compound, case, theory, magnetic moment within the Al's atomic spheres (at 53.35 fs) [μB], magnetic moment within the Al's atomic spheres (at 64.4 fs) [μB], magnetic moment within the Al's atomic spheres (at 81 fs) [μB], magnetic moment within the Al's atomic spheres (at 102 fs) [μB]
(111)-oriented aluminum with 14.5 × 10¹⁴ oxygen atoms/cm² added to its bare surface, "recoil ejection of Al from the surface, kick along the outward normal to Al, 9 Al-Al and 3 Al-O bonds to the surface, 0.72 Å below the highest atom, 0.83 nm² cell at 0 K, one trajectory at 10.19 eV recoil", r2SCAN molecular dynamics, 0.00, 0.00, 0.00, 0.10